Simulation summary

Q: What does HSE06 give for La2PtAl [Amm2]?
A: The ΔH$_{f}$ is -0.84 eV per atom.

Task: estimate the WC result for BiYZr [P4/nmm, no. 129] (remark: doubtful: it includes the strain energy of another functional's geometry).
Answer: ΔH$_{f}$ -0.65 eV per atom